When K_Ge in zinc-blende GeSi is calculated with hybrid DFT (HSE06), the distance from the K atom to its nearest neighbour, Si (charge +1) is 3.00 Å, the displacement of the K atom from the lattice site (charge +1) is 1.00 Å, the distance from the K atom to its nearest neighbour, Si (charge 0) is 2.79 Å and the displacement of the K atom from the lattice site (charge 0) is 1.36 Å.